First-principles data

Formula & System & Method & Remark & Result \\
\hline
substrate-free ZrO$_{2}$ film 6 cation layers thick, cut parallel to the (110) plane of the tetragonal P42/nmc crystal & planes indexed in a 3.6 Å × 3.6 Å × 5.2 Å cell, 3 O → 2 N exchanges at a coverage of 1 per 26 Å² cell on each face & r²SCAN+rVV10 & not checked against measurements; it may have no barrier to the lower form; only metastable; the k-mesh can miss a band edge & ionization energy averaged over both surfaces 6.77 eV; EA (average of both surfaces) 3.67 eV; theoretical band-gap energy (counting any surface states) 3.10 eV \\
a free-standing (001) film of 6 cation layers cut from antipolar orthorhombic (Pbca) ZrO2 & indexed on a 10.1 × 5.3 × 5.1 Å cell, bare, doped with 2 Y for Zr and 1 O vacancy per 53 Å² cell, dopants in the outermost cation layer & one-shot HSE06 on r²SCAN+rVV10 orbitals and geometries & not checked against measurements; includes a lasting rearrangement of the host; the k-mesh can miss a band edge & ionization potential (IP) at the face nearest the dopants 7.57 eV; ionization energy I of the face farther from the dopants 7.60 eV; electron affinity E$_{ea}$ of the film face nearer the dopant atoms 2.64 eV; electron affinity (E$_{vac}$ − E$_{C}$), far face 2.66 eV; theoretical band-gap energy (counting any surface states) 4.93 eV \\
isolated slab of 6 cation layers cleaved from bulk rutile SnO$_{2}$ (P42/mnm) along the (100) plane & (2×1) surface cell, 1 extra O in peroxide form per face per 30 Å² & one-shot HSE06 on r²SCAN+rVV10 orbitals and geometries & not checked against measurements; the k-mesh can miss a band edge & ionization energy averaged over both surfaces 8.98 eV; EA (average of both surfaces) 6.83 eV; theoretical band-gap energy (counting any surface states) 2.15 eV \\
a free-standing (100) film of 6 cation layers cut from body-centred tetragonal (P42/mnm) AlN & indexed on a 5.3 × 5.3 × 3.1 Å cell, 2×1 cell, with 3 H2O taken up on each face per 33 Å² cell & r²SCAN+rVV10 & not checked against measurements; sensitive to the arrangement of H; the k-mesh can miss a band edge & ionization energy averaged over both surfaces 5.59 eV; EA (average of both surfaces) 1.41 eV; theoretical band-gap energy (counting any surface states) 4.18 eV \\
a free-standing (100) film of 6 cation layers cut from polar orthorhombic (Pca21) HfO2 & polar axis c, 1×2 cell, bare, doped with 1 Be for Hf and 1 O vacancy per 51 Å² cell, dopants in the second cation layer & r²SCAN+rVV10 & not checked against measurements; the k-mesh can miss a band edge & ionization potential (IP) at the face nearest the dopants 7.87 eV; ionization energy I of the face farther from the dopants 7.67 eV; electron affinity E$_{ea}$ of the film face nearer the dopant atoms 3.56 eV; electron affinity (E$_{vac}$ − E$_{C}$), far face 3.37 eV; theoretical band-gap energy (counting any surface states) 4.30 eV \\
isolated slab of 6 cation layers cleaved from bulk rutile TiO$_{2}$ (P42/mnm) along the (110) plane & 1 Zr_Ti in a bare 2×1 cell of 38 Å², dopants in the innermost layers & r²SCAN+rVV10 & not checked against measurements; the k-mesh can miss a band edge & IE (higher-E$_{vac}$ face) 7.72 eV; IP (surface with the lower vacuum level) 7.51 eV; electron affinity referenced to the higher of the slab's two vacuum levels 5.45 eV; depth of the conduction band minimum below the lower of the two surface vacuum levels 5.23 eV; theoretical band-gap energy (counting any surface states) 2.28 eV \\
isolated slab of 6 cation layers cleaved from bulk rutile TiO$_{2}$ (P42/mnm) along the (110) plane & 2×1 surface cell, unpassivated surfaces, 1 Al_Ti and 1 F_O co-doping per 38 Å² supercell, dopants in the central layers of the slab & one-shot HSE06 on r²SCAN+rVV10 orbitals and geometries & not checked against measurements; the k-mesh can miss a band edge & IE (higher-E$_{vac}$ face) 8.39 eV; IP (surface with the lower vacuum level) 8.18 eV \\
isolated slab with 6 metal-atom layers built from bulk ferroelectric Pca21 ZrO$_{2}$ in the (111) orientation & polar axis c, 1 × (OH⁻ on +P face, H⁺ on −P face) per 46 Å² cell, 1 Sr on Zr sites and 1 O vacancy per cell, dopants in the central cation layers & r²SCAN+rVV10 & not checked against measurements; the doped film is only metastable; sensitive to the arrangement of H; the k-mesh can miss a band edge & ionization potential (IP) on the positive-polarization side 6.52 eV; ionisation potential at the negatively polarised face 5.96 eV; electron affinity (positive polarization face) 2.65 eV; E$_{vac}$ − E$_{CBM}$ at the negative polar face 2.08 eV; theoretical band-gap energy (counting any surface states) 3.88 eV \\
7-cation-layer free-standing (0001) slab of hexagonal wurtzite ZnO (P63mc) & 2×2 slab, 2 OH⁻ on the positive face and 2 H⁺ on the negative face, 1 Be on the Zn sublattice per 36 Å² cell, in the outermost cation layer next to the OH⁻-covered face & one-shot HSE06 on r²SCAN+rVV10 orbitals and geometries & not checked against measurements; sensitive to the arrangement of H; the k-mesh can miss a band edge & ionization potential (IP) on the positive-polarization side 6.28 eV; ionisation potential at the negatively polarised face 5.71 eV; electron affinity (positive polarization face) 3.70 eV; E$_{vac}$ − E$_{CBM}$ at the negative polar face 3.13 eV; theoretical band-gap energy (counting any surface states) 2.58 eV \\
a free-standing (001) film of 6 cation layers cut from antipolar orthorhombic (Pbca) HfO2 & indexed on a 10.0 × 5.2 × 5.0 Å cell, bare, doped with 1 Ti for Hf per 52 Å² cell, dopants in the outermost cation layer & r²SCAN+rVV10 & not checked against measurements; the k-mesh can miss a band edge & ionization potential (IP) at the face nearest the dopants 6.53 eV; ionization energy I of the face farther from the dopants 7.08 eV; electron affinity E$_{ea}$ of the film face nearer the dopant atoms 3.24 eV; electron affinity (E$_{vac}$ − E$_{C}$), far face 3.79 eV; theoretical band-gap energy (counting any surface states) 3.30 eV \\
substrate-free HfO$_{2}$ film 8 cation layers thick, cut parallel to the (100) plane of the tetragonal P42/nmc crystal & indices based on a 3.6 × 3.6 × 5.2 Å unit cell, F substituted for 1 O per 37 Å² on each face, 2 F per O removed & one-shot HSE06 on r²SCAN+rVV10 orbitals and geometries & this method missed its lab check; it may have no barrier to the lower form; only metastable; the k-mesh can miss a band edge & mean bulk-based ionization potential (IP) of the top and bottom surfaces 9.09 eV \\
isolated slab of 10 cation layers cleaved from bulk rutile GeO$_{2}$ (P42/mnm) along the (001) plane & 4 adsorbed H$_{2}$O per face in a 2×2 cell (78 Å²) & one-shot HSE06 on r²SCAN+rVV10 orbitals and geometries & this method missed its lab check; sensitive to the arrangement of H; the k-mesh can miss a band edge & mean bulk-based ionization potential (IP) of the top and bottom surfaces 7.27 eV \\